HSE06//r²SCAN+rVV10 predicts that α-quartz SiO2(10-10) with 7.6 vicinal silanols per nm², after adsorbing 0.8 HCl per nm² (1.31 nm² cell) has an E_vac(modified) − E_vac(unmodified), each relative to the potential deep in the slab of 0.15 eV. RPBE//r²SCAN+rVV10 predicts that diamond(100)-(2×1) with each dimer atom capped by one H, plus 3.0 nm⁻² adsorbed HCl (1.01 nm² cell) (remark: a rebuilt layer, which a real surface needn't reach; r2SCAN+rVV10 missed its lab check on level shifts) has an E_vac(modified) − E_vac(unmodified), each relative to the potential deep in the slab of 0.72 eV. rev-vdW-DF2//r²SCAN+rVV10 gives GaN (10-10) slab with every top Ga bonded to one NH2 and every top N to one H, after swapping 2.0 NH2/nm² for Cl (0.99 nm² cell) an E_vac(modified) − E_vac(unmodified), each relative to the potential deep in the slab of 0.80 eV.